iron aluminum indium silicide (Fe₆AlIn₃Si₆) (P1) by HSE06 => Fe₃Al₂Si₃–Fe₃In₂Si₃ mixing energy (P-1 endmembers as reference) 2.604 meV atom⁻¹